compound  symmetry  theory  net magnetic moment μ [Bohr magnetons per atom]
VRuB  P-62m, #189  r²SCAN  0.17
Tl2AgCuBr5  Cmc2_1, #36  r²SCAN+U+rVV10  0.05
tetragonal gadolinium orthoniobate  -  r²SCAN  0.00
CuNiCo4S8  F-43m  r²SCAN  0.00
CeS4Cl4  P-1  r²SCAN+rVV10  0.05
Ce4MgTi3O12  P-1, #2  r²SCAN+U  0.30
Ni2Pt2Cu3  C2/m, #12  r²SCAN  0.00
MnSbS2  R-3m, #166  r²SCAN  1.01
HfMnSi2  Immm, #71  r²SCAN  0.00
CsRbMnBr4  P2_1/m, #11  r²SCAN+U+rVV10  0.00
Sr4InP  P4/mmm, #123  r²SCAN  0.00
TiFeZn  I4mm, #107  r²SCAN  0.34
BaMnIn2I6  R3, #146  r²SCAN+U+rVV10  0.00
NH4NaNi3(P2O7)2·2H2O  C2/c, #15  r²SCAN+U  0.00
Sc4Co3Pt  R-3m, #166  r²SCAN  0.17
Ca3Cu3(AsO4)4  P2_1/c, #14  r²SCAN  0.04